Calculations on Cd<sub>5</sub>Ge<sub>2</sub>N<sub>10</sub>Sn<sub>3</sub> [Pna2<sub>1</sub>] with HSE06 yield a calculated energy band gap of 1.31 eV.

With r2SCAN, we obtain for the AlCu<sub>3</sub>LiO<sub>6</sub>Sb(11-21) surface [P312] (remark: may be polar) a surface energy per unit area of 1.24 J m-2.

Calculations on Ba<sub>3</sub>Li<sub>2</sub>O<sub>8</sub> [C2/c] with HSE06 yield a V/N of 14.4 Å³ per atom.

With HSE06, as a correction to r2SCAN, we obtain for the Cu<sub>2</sub>NaS<sub>6</sub>ScSrTi(10-1) surface [P2<sub>1</sub>] (against: TiO2) an ionization potential from the HSE06 hybrid functional of 4.85 eV and an E<sub>vac</sub> − E<sub>C</sub> (HSE06) of 3.71 eV.